We ran DFT (PBEsol) on PdNi2 (space group P63/mmc) (at 2.5 GPa) and found that its net magnetization is 0.50 μB/atom. When FeCoPt (space group P3m1) is calculated with DFT (PBEsol) (remark: doubtful), the net magnetization is 1.54 μB/atom. We ran DFT (PBE) on Fe5Co2 (space group Fmmm) (-1.2% biaxial strain in the (001) plane) and found that its net magnetization is 2.24 μB/atom. We ran rev-vdW-DF2 on ordered MnGeSe1.5Te0.5 (space group Pm) and found that its net magnetization is 1.19 μB/atom. We ran DFT (PBE) on SnReSe4 (space group P-3m1) and found that its net magnetization is 0.15 μB/atom. We ran LAK on Ru3HgC (space group Pm-3m) and found that its net magnetization is 0.55 μB/atom. When elemental iron (space group Im-3m) is calculated with DFT (PBEsol), the net magnetization is 2.04 μB/atom. As measured, it has a saturation moment per atom of 2.2 μB (bcc, 0 K). When Li2IrO3 (space group C2/m) (+3% uniaxial strain along [001]) is calculated with r2SCAN meta-GGA, the net magnetization is 0.17 μB/atom.